First-principles data

At the mBJ level, rhombohedral Cd3S3Se2Zn2 (R3m) shows a calculated min. direct gap of 2.633 eV.
According to PET-MAD-S 1.6 (machine-learned potential), monoclinic ordered Sc0.75In0.25N (C2/m) (C2/m order with 38% unlike pairs) has a ΔE relative to the C2/m ordered structure (46% unlike pairs) of -1.410 meV/atom.
According to PET-OMat-S (machine-learned potential), Ti2IrPdSi4 (Pm) (+0.75% uniaxial strain along [010]) has an atomic volume of 14.7 Å3/atom.
At the PET-OMat-S (machine-learned potential) level, trigonal Ge2Ir2Tl (P-3m1) shows a formation energy per atom of 0.09 eV per atom.
According to GGA-PBEsol, tetragonal NbP (I4_1md) (+2% biaxial strain in the (001) plane) has an atomic volume of 15.9 Å3/atom.
According to GGA-PBE, trigonal BInN2 (P3m1) has a theoretical density of 5.941 g/cm^3, a ⟨d_NN⟩ of 1.754 angstrom, a lattice parameter a of 3.076 angstrom, a unit-cell parameter c of 20.96 angstrom and a mean distance d_avg of the 4 nearest atoms from the B site of 1.766 angstrom.
According to PET-OMAD-S+D3(BJ) (machine-learned potential), trigonal AsGaInN (P3m1) has an atomic volume of 18.4 Å3/atom.
According to LDA+U, TiSiO4 (F-43m) (remark: doubtful) has a directional harmonic mean hole mass ⟨1/m_h*⟩⁻¹ of 1.614 m_0.
At the GGA-PBEsol level, Heusler Co2FeGa shows a density of states within about 0.2 eV of the Fermi energy of 0.288 states/eV per atom, an average Fermi velocity of 5.897 10⁵ m/s, a spin polarisation near the Fermi level of 51.62 %, a polycrystalline shear modulus in the Voigt-Reuss-Hill approximation of 98.71 GPa, a Hill-averaged Young's modulus of 257.1 GPa and an elastic tensor component C11 of 286.7 GPa.
According to GGA-PBEsol, monoclinic PtS2SnTe2 (P2/m) (-0.75% biaxial strain in the (001) plane) has a density of states within about 0.2 eV of the Fermi energy of 0.254 states/eV per atom, an elastic strain energy of 0.797 meV/atom and a ⟨σ_∥⟩ (tension positive) of -0.565 GPa.
At the PBE+D3(BJ) level, orthorhombic Se2Si (Ibam) (-3.6% uniaxial strain along [001]) shows a maximum first-shell bond length around selenium of 2.289 angstrom and a strain averaged over the two transverse directions of 0.513 %.
At the GGA-PBEsol level, cubic NiO6Pb2W (Fm-3m) (-2% uniaxial strain along [001]) shows a net spin moment of 0.20 μB/atom.
At the SevenNet-0 (machine-learned potential) level, Fe3Pt6Ni2Ag (C2/m) (-2.4% biaxial strain in the (010) plane) shows an elastic strain energy of 12.64 meV/atom and a ⟨σ_∥⟩ (tension positive) of -5.615 GPa.
According to GGA-PBEsol, orthorhombic Al2O5Sn (Pnma) has an atomic volume of 11.8 Å3/atom.
According to GGA-PBE, HgZnS2 (P4/mmm) has a density of states within about 0.2 eV of the Fermi energy of 0.268 states/eV per atom and an average Fermi velocity of 6.720 10⁵ m/s.
At the PBE0@PBE level, Ca4NSbBr2 (I-4m2) shows a calculated bandgap energy of 3.02 eV.